Computed values

1. CsCl-type TlSm, neutral Tl vacancy defect (Vac_Tl), supercell size: 32 atoms: r2SCAN meta-GGA (remark: doubtful) total magnetic moment per cell 94.32 μB
2. tetragonal Ba₂F₂BrI in P4mm, tetragonal, Te on the Br site (Te_Br), sublattice concentration 1/4: DFT (PBEsol) total magnetic moment per cell 1 μB
3. hexagonal NiBaO₃ in P6₃mc, hexagonal, Hf on the Ba site (Hf_Ba), sublattice concentration 1/6: DFT (PBEsol) total magnetic moment per cell 2 μB, largest atomic spin magnetic moment 0.474 μB
4. HgSe in P42/mnm, Cu substituting for Hg, 1 in 16: SCAN+rVV10 (remark: doubtful) total magnetic moment per cell 0.499 μB, largest atomic spin magnetic moment 0.131 μB
5. monoclinic VMgO₂ in C2/m, monoclinic, Y on the Mg site (Y_Mg), sublattice concentration 1/8: DFT (PBEsol) total magnetic moment per cell 0.964 μB, largest atomic spin magnetic moment 2.075 μB
6. rhombohedral Sn₂Zn₃CdO₈ in R-3m, rhombohedral, neutral Cd on the Sn site (Cd_Sn), supercell size: 28 atoms: WC (remark: doubtful: a missing or small moment may come from starting with too little spin, or none) total magnetic moment per cell 0.000 μB, largest atomic spin magnetic moment 0.000 μB
7. palmierite-type V₂Sr₃O₈, Zn on the vanadium site (Zn_V), sublattice concentration 1/4: AM05+U total magnetic moment per cell 3.001 μB, largest atomic spin magnetic moment 0.587 μB
8. tetragonal ScGe₂TaO₈ in I-4, tetragonal, neutral Ge vacancy defect (Vac_Ge) (site 2 of 2), supercell size: 24 atoms: DFT-LDA total magnetic moment per cell 3.998 μB, largest atomic spin magnetic moment 0.607 μB
9. Ag2CdSiS3Se in Cm, As substituting for Se, 1 in 4: r²SCAN+rVV10 total magnetic moment per cell 1 μB, largest atomic spin magnetic moment 0.267 μB
10. tetragonal TaTiVO₆ in P4₂nm, tetragonal, neutral vanadium on the Ti site, supercell size: 36 atoms: r2SCAN meta-GGA total magnetic moment per cell 9 μB, largest atomic spin magnetic moment 1.555 μB
11. rhombohedral VLiSe₂ in R3m, rhombohedral, Sn on the vanadium site (Sn_V), sublattice concentration 1/7: DFT (PBEsol) (remark: doubtful: the moment doesn't fit the electron count, so bands are partly filled on this k-mesh) total magnetic moment per cell 0.778 μB, largest atomic spin magnetic moment 0.163 μB
12. AgInTe2 in I-42d, Gd substituting for Ag, 1 in 8: r²SCANh total magnetic moment per cell 7 μB, largest atomic spin magnetic moment 7.139 μB
13. Mg2SiO4 in Cmc21, Ga substituting for Si, 1 in 6: DFT (PBEsol) (remark: doubtful) total magnetic moment per cell 0.352 μB, largest atomic spin magnetic moment 0.095 μB
14. orthorhombic BSF in Amm2, orthorhombic, neutral interstitial Li (Liᵢ), supercell size: 24 atoms: N12 (remark: doubtful) total magnetic moment per cell 0.006 μB, largest atomic spin magnetic moment 0.001 μB
15. beta-MgMoO4 in C2/m, Si substituting for Mg (site 2 of 2), 1 in 4: PBEsol+SOC total magnetic moment per cell 0.061 μB, largest atomic spin magnetic moment 0.084 μB, largest single-atom μ_orb (magnitude) 0.004 μB
16. monoclinic Co₂VNbGe₂ in Pm, monoclinic, Fe on the Co site (Fe_Co) (site 1 of 8), sublattice concentration 1/16: DFT (PBEsol) (remark: doubtful) total magnetic moment per cell 0.298 μB, largest atomic spin magnetic moment 0.127 μB
17. orthorhombic Mn₃Cs₂Se₄ in Ibam, orthorhombic, neutral Se vacancy defect (Vac_Se), supercell size: 36 atoms: TM (remark: not the ground state) total magnetic moment per cell 60 μB, largest atomic spin magnetic moment 4.397 μB
18. orthorhombic AlCaB₃O₇ in Cmme, orthorhombic, neutral B vacancy defect (Vac_B) (site 1 of 2), supercell size: 48 atoms: r2SCAN meta-GGA total magnetic moment per cell 3 μB, largest atomic spin magnetic moment 0.508 μB
19. rhombohedral Lu₂C₃N₆ in R-3c, rhombohedral, Cd on the Lu site (Cd_Lu), sublattice concentration 1/8: r2SCAN meta-GGA total magnetic moment per cell 1 μB, largest atomic spin magnetic moment 0.044 μB
20. trigonal Bi₂SrO₆ in P-31m, trigonal, Co on the Bi site (Co_Bi), sublattice concentration 1/6: r²SCAN+rVV10 total magnetic moment per cell 2 μB, largest atomic spin magnetic moment 1.362 μB
21. In3GaP3As in P3m1, neutral As vacancy, 32-atom cell: WC (remark: doubtful) total magnetic moment per cell 0.333 μB, largest atomic spin magnetic moment 0.067 μB
22. chalcopyrite-type ZnSiP₂, Pt on the Zn site (Pt_Zn), dopant: Pt, 25%: DFT (PBEsol) (remark: doubtful) total magnetic moment per cell 0.164 μB, largest atomic spin magnetic moment 0.036 μB
23. monoclinic CuRbCl₃ in C2/c, monoclinic, neutral interstitial Li (Liᵢ), supercell size: 40 atoms: r2SCAN meta-GGA total magnetic moment per cell 7 μB, largest atomic spin magnetic moment 0.576 μB
24. stibnite Sb₂S₃ in Pnma, orthorhombic, As on the S site (As_S) (2-fold site), sublattice concentration 1/24: r²SCAN+D3(BJ) total magnetic moment per cell 1 μB, largest atomic spin magnetic moment 0.453 μB